Computed values

At the r2SCAN level, an O atom (bonded to 2 In and 1 Ga; 3.04 Å from the defect) at interstitial H (charge -1; as a hydroxyl; nearest metals Ga at 2.3 Å, Ga at 2.8 Å, In at 3.3 Å, In at 3.3 Å and In at 3.6 Å) in a-InGaZnO<sub>4</sub> model prepared by cooling at 270 K/ps (remark: not checked against measurements; a learned potential made the glass; metals trap two of the electrons, and in HSE06 such forms are almost never as stable as charge +1; without the cell's charged background, about 0.2 eV higher per unit of positive charge; with the core hole its sign may differ) shows an O 1s binding energy shift without final-state effects, relative to the O average in the defect-free film of -0.26 eV and an initial-state O 1s core-level binding energy shift relative to the same atom in the defect-free structure of 0.01 eV.
According to r2SCAN, an O atom (bonded to 3 In and 1 Zn; 2.68 Å from the defect) at an O vacancy holding one H (charge -1; as H on metal; the missing O was bonded to 3 In and 1 Zn; nearest metals In at 1.8 Å, In at 2.0 Å, Zn at 2.1 Å, In at 3.2 Å and In at 3.4 Å) in amorphous In-Zn-O with In:Zn = 2:1 (remark: not checked against measurements; a learned potential made the glass; it may ionize in a larger cell; metals trap two of the electrons, and in HSE06 such forms are almost never as stable as charge +1; includes a lasting rearrangement of the glass; without the cell's charged background, about 0.2 eV higher per unit of positive charge; with the core hole its sign may differ) has an O 1s binding energy shift without final-state effects, relative to the O average in the defect-free film of 0.12 eV and an initial-state O 1s core-level binding energy shift relative to the same atom in the defect-free structure of -0.28 eV.